When the (11-20) surface of Hf2CSb [R-3m] (8.5 Å film) is calculated with DFT-r2SCAN, the average DOS within approximately ±0.2 eV of the Fermi level is 0.428 states/eV per atom.
We ran DFT-r2SCAN on Sb substituting for Nb (SbNb) in MoNbSe$_{2}$Te$_{2}$ [P$\bar{6}$m2] (substitution level 1/4) and found that its average DOS within approximately ±0.4 eV of the Fermi level is 0.425 states/eV per atom.
When SnAgPd$_{2}$ [Fm$\bar{3}$m] is calculated with r2SCAN+SOC, the average DOS within approximately ±0.2 eV of the Fermi level is 0.370 states/eV per atom and the average band velocity magnitude at E$_{F}$ is 9.698 10⁵ m/s.
When Cd2Ge2P3As [C2] is calculated with DFT-r2SCAN, the cell length a is 12.36 Å, the b lattice parameter is 5.795 Å, the cell parameter along the c axis is 5.836 Å, the crystallographic density D$_{x}$ is 4.826 g/cm3, the average nearest-neighbor distance is 2.405 Å and the conventional unit-cell parameter β is 117.7 °.
We ran DFT-r2SCAN on GaCu$_{3}$Mg$_{2}$ [P6$_{3}$/mmc] and found that its cell length a is 5.038 Å and its cell parameter along the c axis is 7.919 Å.
We ran DFT-PBEsol on the (101) surface of LaTaO4 [I41/a] (4.9 Å film) and found that its electron affinity χ is 2.63 eV.
We ran DFT-PBEsol on the (001) face of Ag$_{5}$Pt$_{7}$ [C2/m] (t$_{film}$ = 6.9 Å) and found that its workfunction is 5.55 eV.
When GaIn$_{7}$As$_{6}$Sb$_{2}$ [Pm] is calculated with DFT-r2SCAN, the cell length a is 10.68 Å, the b lattice parameter is 4.359 Å, the cell parameter along the c axis is 10.70 Å and the conventional unit-cell parameter β is 109.5 °.
We ran DFT-PBEsol on the (11$\bar{2}$0) face of calcium ruthenium trioxide [R$\bar{3}$c] (t$_{film}$ = 5.5 Å) and found that its average DOS within approximately ±0.2 eV of the Fermi level is 0.583 states/eV per atom and its maximum local spin moment is 0.000 μ_B.
When VMg$_{2}$I$_{6}$ [C2/m] is calculated with r2SCAN+D3(BJ), the computed E$_{g}$ is 2.21 eV.
We ran r2SCAN+rVV10 on the (010) surface of V3C [Pnma] (9.8 Å film) and found that its workfunction is 4.13 eV.
When Mg substituting for Zn (MgZn) (6-fold site) in Zn$_{2}$Ca [P6$_{3}$/mmc] (substitution level 1/24) is calculated with DFT-HSE06, the average DOS within approximately ±0.4 eV of the Fermi level is 0.399 states/eV per atom.
When the (11$\bar{2}$0) face of VScO$_{3}$ [R$\bar{3}$] (t$_{film}$ = 5.1 Å) is calculated with DFT-PBEsol, the magnetization M is 0.40 μB per atom.
When NiMoB$_{2}$ [Pnma] is calculated with DFT-PBEsol, the cell volume per atom is 9.1 Å^3/atom.
We ran DFT-r2SCAN on Ag$_{2}$PdBa [R$\bar{3}$m] and found that its average DOS within approximately ±0.2 eV of the Fermi level is 0.404 states/eV per atom and its average band velocity magnitude at E$_{F}$ is 6.349 10⁵ m/s.
We ran DFT-PBEsol on Au substituting for Ge (AuGe) in Hf$_{2}$Ge [I4/mcm] (substitution level 1/8) and found that its substitutional energy is 1.52 eV.
We ran DFT-PBEsol on CrMgO$_{3}$ [R$\bar{3}$] and found that its bulk modulus is 175 GPa.
When the (100) face of Pd$_{2}$CaSb [Pnma] (t$_{film}$ = 11.3 Å) is calculated with DFT (LDA), the average DOS within approximately ±0.2 eV of the Fermi level is 0.566 states/eV per atom.
We ran DFT-r2SCAN on the (110) surface of MgAgSn [I4/mmm] (6.8 Å film) and found that its computed E$_{g}$ is 0.00 eV.
When a neutral Cu-on-Rh antisite (CuRh) in CuRh$_{2}$Mo [I4/mmm] (32-atom supercell, referenced to the pure elements) is calculated with MACE-MPA-0 (machine-learned potential), the energy of formation is 0.82 eV.
When a neutral Li interstitial in Cs3MnH5 [I4/mcm] (36-atom cell) is calculated with r2SCAN+rVV10, the total spin magnetic moment of the cell is 19 μ_B and the maximum local spin moment is 3.638 μ_B.
When Bi substituting for Se (BiSe) (site 1 of 4) in Cd$_{3}$Mg$_{3}$Se$_{4}$Te$_{2}$ [P3m1] (substitution level 1/16) is calculated with BLYP (remark: doubtful: the moment doesn't fit the electron count, so bands are partly filled on this k-mesh), the total spin magnetic moment of the cell is 0.556 μ_B and the maximum local spin moment is 0.198 μ_B.
When K2InBiBr6 [R3] is calculated with evGW0@PBEsol, the computed largest energy gap near the Fermi level is 3.216 eV and the computed energy gap between occupied and unoccupied states is 3.216 eV.
When B substituting for C (B$_\text{C}$) in Al$_{2}$V$_{3}$C [P4$_{1}$32] (substitution level 1/4) is calculated with OFR2, the average DOS within approximately ±0.4 eV of the Fermi level is 0.511 states/eV per atom.
We ran SCAN+rVV10 on the (110) face of AgRh$_{2}$Si [P4/mmm] (t$_{film}$ = 8.1 Å) and found that its average DOS within approximately ±0.2 eV of the Fermi level is 0.706 states/eV per atom.
When SnAuPd$_{4}$ [C2/m] is calculated with PET-OMAD-S (machine-learned potential), the lowest zone-center optical phonon frequency (negative if imaginary) is 96.88 cm-1.
We ran GAM on the (010) face of diiron carbide [Pbcm] (t$_{film}$ = 4.9 Å) and found that its average DOS within approximately ±0.2 eV of the Fermi level is 0.702 states/eV per atom, its spin polarization ratio near the Fermi energy is -55.09 % and its maximum local spin moment is 3.045 μ_B.
We ran DFT-r2SCAN on V$_{2}$Ti$_{2}$N [P4/mmm] and found that its Debye temperature (elastic) is 572.8 K.
When CdNa$_{2}$STe [P3m1] is calculated with M08-SO, the computed largest energy gap near the Fermi level is 3.730 eV and the computed energy gap between occupied and unoccupied states is 3.730 eV.
We ran r2SCAN+D3(BJ) on RuTa$_{2}$ [P4/mmm] and found that its formation energy from the elements is -0.31 eV per atom.
We ran OFR2 on a neutral Ta-on-Mo antisite (TaMo) in CrMoTa$_{4}$ [P4/mmm] (24-atom supercell) and found that its average DOS within approximately ±0.4 eV of the Fermi level is 1.092 states/eV per atom.
We ran DFT-r2SCAN on Cu$_{2}$Au$_{2}$Ni$_{3}$CoN$_{2}$ [Fmmm] and found that its mean interatomic distance between cobalt and its 2 nearest neighbouring atoms is 1.870 Å.